DFT results

(101) face of α-cristobalite (SiO₂) bearing 4.9 single silanols (≡Si–OH) per square nanometre, reaction O-ZrI3* + NH3 → O-ZrI2(NH2)* + HI (co-reactant's ligand exchange; following O-H* + ZrI4 → O-ZrI3* + HI; the grafted Zr is bonded to one O and one OH of the surface), cell area 1.63 nm²; RPBE//r²SCAN+rVV10 (remark: r2SCAN+rVV10 missed its lab check on barriers); E_act (adsorbed reactants → TS): 1.79 eV; energy of the activated complex with the isolated reactants taken as zero: 1.10 eV; reverse activation energy relative to the adsorbed products: 0.52 eV; overall energy barrier including desorption (largest rise from any state to a subsequent one): 1.79 eV
clean InP(110), reaction H2Se(g) → SeH* + H* (dissociative adsorption; SeH goes to the In atom and H to the P atom) at two bonded surface atoms (bare In and bare P), 1.47 nm² cell; r²SCAN+rVV10 (remark: this method missed its lab check on barriers); barrier height referenced to the adsorbed state: 0.66 eV; ΔE‡ measured from the infinitely separated reactants: -0.27 eV; reverse activation energy: 1.12 eV
Si₀.₅Ge₀.₅(100)-2×1 capped with one Cl per dimer atom, etch step (*Si)2SiCl2 + Cl(g) → (*Si)SiCl3 + *Si• (Cl• breaking the Si-Si back bond; once the site has reacted with 1 Cl2), initial Si coordination: Cl at 2.04, Cl at 2.06, Si at 2.33, Si at 2.34 Å, lateral cell area 1.22 nm²; r²SCAN+rVV10 (remark: this method missed its lab check on barriers; includes the strain of a crowded layer; no saddle was found; one random arrangement of the alloy; semilocal DFT tends to lower or remove radicals' barriers; the barrier from the intact adsorbed state is unknown; the path was followed in a higher electronic state); activation barrier relative to the initial state: 0.00 eV
rutile TiO₂(110) slab chlorinated to 2.6 terminal Cl and 2.6 bridging Cl per square nanometer, etch step *TiCl2 + HCl(g) → *TiCl2-Cl + H (on 1 O), where Cl is shared with Ti (HCl splitting its H-Cl bond), initial-state bond distances from one Ti at the site: 1.83, 1.84, 1.96 and 2.01 Å to O, 2.47 and 2.50 Å to Cl, surface cell of 1.15 nm²; r²SCAN+rVV10 (remark: not checked against measurements; a higher saddle may lie on the way; includes the strain of a crowded layer; sensitive to the slab's thickness; the saddle covers only a later part of the step); E(TS) − E(adsorbed state): 1.31 eV; relative energy of the transition state, with the separated reactants as zero: 0.62 eV; overall energy barrier (largest energy rise from any state to any later state): 1.31 eV
GaAs(110) surface without adsorbates, reaction PH2C(CH3)3(g) → PHC(CH3)3* + H* (dissociative adsorption; PHC(CH3)3 goes to the Ga atom and H to the As atom) at two bonded surface atoms (bare Ga and bare As), 1.35 nm² supercell; RPBE//r²SCAN+rVV10 (remark: r2SCAN+rVV10 missed its lab check on barriers); barrier height referenced to the adsorbed state: 1.40 eV; ΔE‡ measured from the infinitely separated reactants: 1.17 eV; reverse activation energy: 0.87 eV
3C-SiC(001)-2×1, otherwise covered with H, reaction SiHCl3(g) → SiHCl2* + Cl* (dissociative adsorption) at the two atoms of one dimer (bare Si and bare Si), 1.52 nm² supercell; rev-vdW-DF2//r²SCAN+rVV10 (remark: r2SCAN+rVV10 missed its lab check on barriers); barrier height referenced to the adsorbed state: 0.04 eV; ΔE‡ measured from the infinitely separated reactants: -0.42 eV; reverse activation energy: 2.25 eV; overall activation energy, largest rise from any state to a later one: 0.04 eV
hydroxylated hexagonal La2O3(0001), with 10.0 OH per nm², reaction OH* + aniline → NHPh* + H2O (surface group's replacement), 1.20 nm² cell; r²SCAN+rVV10 (remark: not checked against measurements; a higher saddle may lie on the way; a more strongly bound state lies off this path; the barrier may be largely the molecule's release from another site; the product isn't quite the equation's; the saddle covers only part of the step; the saddle may be that of another motion); barrier height referenced to the adsorbed state: 0.93 eV; overall energy barrier including desorption (largest rise from any state to a later one): 1.60 eV
amorphous Si₂N₂O surface with 1.7 NH₂/nm², 3.4 OH/nm² and 3.4 NH/nm², etch step (*N)(*O)2SiF + HCl(g) → (*N)(*O)SiClF + *OH (HCl breaking the Si-O back bond), at the reacting Si, whose initial neighbours F, O, O and N sit at 1.59, 1.62, 1.62 and 1.70 Å, with cleavage of the 1.62 Å bond, lateral cell area 1.18 nm²; HSE06-D3(BJ)//r²SCAN+rVV10 (remark: r2SCAN+rVV10 missed its lab check on barriers; a proton is already shared or passed in the adsorbed state; its edge-sharing tetrahedra may be unusually reactive; one patch of a glass that a learned potential made; one site of one small amorphous model; the surface is metastable, as it has a lower form); E_act (adsorbed reactants → TS): 1.33 eV
fluorinated monoclinic HfO2(-111), with 18.3 F per nm², ligand transfer F* + Htfac → tfac* + HF (tfac = trifluoroacetylacetonate), which hands tfac to a top Hf atom (originally bonded to 5 F and 3 O), 1.31 nm² cell; ωB97M-V//r²SCAN+rVV10 (remark: r2SCAN+rVV10 missed its lab check on barriers; the barrier may be largely the molecule's release from another site; the starting site has a lower form; the surface is metastable, as it has a lower form); E(TS) − E(adsorbed state): 1.54 eV; relative energy of the transition state, with the separated reactants as zero: 0.39 eV; reverse activation energy from the adsorbed products: 0.04 eV
(NH₂ + H)/AlN(101̄0) at a coverage of one NH₂ on each surface Al and one H on each surface N, reaction N-AlCl2* + NH2 → N-AlCl(NH2)* + Cl (ligand's substitution by a radical; following N-H* + AlCl3 → N-AlCl2* + HCl; the grafted Al is bonded to one N and two NH2 of the surface), cell area 0.93 nm²; r²SCAN+rVV10 (remark: not checked against measurements; a barrierless path may exist); E_act (adsorbed reactants → TS): 0.49 eV; energy of the activated complex with the isolated reactants taken as zero: 0.23 eV; reverse activation energy relative to the adsorbed products: 0.86 eV; overall energy barrier including desorption (largest rise from any state to a subsequent one): 1.46 eV
β-Si3N4(0001) with 6.0 NH2 and 6.0 NH per nm², reaction N-H* + Co(iPr-amd)2 → N-Co(iPr-amd)* + HiPr-amd (first ligand exchange; iPr-amd = N,N'-diisopropylacetamidinato), 1.50 nm² cell; rev-vdW-DF2//r²SCAN+rVV10 (remark: r2SCAN+rVV10 missed its lab check on barriers; a higher saddle may lie on the way); barrier height referenced to the adsorbed state: 0.74 eV; reverse activation energy from the adsorbed products: 0.14 eV; overall energy barrier including desorption (largest rise from any state to a later one): 1.43 eV
Si(100)-(2×1):F with one F per dimer atom, etch step Cl2(g) → Cl (on a further Si and a further Si) + Cl (on the site's own Si), with the surface's Si-Si parted (the first reaction of Cl2 near the Si-Si back bond of (*Si)2SiF2; once the site has reacted with 1 F2), cell area 1.18 nm²; rev-vdW-DF2//r²SCAN+rVV10 (remark: r2SCAN+rVV10 missed its lab check on barriers; a lower path may exist; another bond may react more easily); E_act (adsorbed reactants → TS): 0.27 eV; transition-state energy minus the sum of the isolated reactant energies: 0.07 eV; reverse activation energy: 1.30 eV; overall activation energy (maximum energy increase from any state to any subsequent state): 0.27 eV
otherwise adsorbate-free InN(112̄0) surface, reaction CH3* → CH2* + H* (decomposition of an adsorbed fragment; the group's H moves to a surface N atom that is three or more bonds from its site, and its C atom bonds to a surface In atom that is two bonds from its site) at two bonded surface atoms (In-CH3 and N-H), 1.40 nm² supercell; HSE06-D3(BJ)//r²SCAN+rVV10 (remark: r2SCAN+rVV10 missed its lab check on barriers); activation energy Ea: 1.59 eV; reverse activation energy: 0.77 eV
CaF₂(111) surface, ligand transfer F* + SiHCl(CH3)2 → Cl* + SiHF(CH3)2, which hands Cl to a top Ca atom (originally bonded to 7 F), 1.52 nm² supercell; rev-vdW-DF2//r²SCAN+rVV10 (remark: r2SCAN+rVV10 missed its lab check on barriers; a barrierless path may exist; a lower path may exist); E(TS) − E(adsorbed state): 0.63 eV; relative energy of the transition state, with the separated reactants as zero: 0.30 eV; reverse activation energy from the adsorbed products: 1.12 eV; overall barrier including desorption (largest rise from any state to a later one): 0.63 eV
otherwise adsorbate-free AlAs(110) surface, reaction C2H5* + H* → C2H6(g) (recombinative desorption) at two top atoms that face each other across a trough (Al-C2H5 and As-H), 1.36 nm² supercell; ωB97M-V//r²SCAN+rVV10 (remark: r2SCAN+rVV10 missed its lab check on barriers); activation energy Ea: 1.24 eV; reverse activation energy from the adsorbed products: 1.98 eV
chlorinated α-Al₂O₃(0001) with 5.1 terminal Cl and 5.1 bridging OH per nm², reaction O-H* + SiCl4 → O-SiCl3* + HCl (first ligand exchange), cell area 1.37 nm²; RPBE//r²SCAN+rVV10 (remark: r2SCAN+rVV10 missed its lab check on barriers); E_act (adsorbed reactants → TS): 4.15 eV; energy of the activated complex with the isolated reactants taken as zero: 4.27 eV; reverse activation energy relative to the adsorbed products: 1.40 eV; overall energy barrier including desorption (largest rise from any state to a subsequent one): 4.27 eV